Computed values

We ran LDA on InGaPAs (P3m1) (remark: without LO-TO splitting) and found that its top optical phonon is 349 cm-1.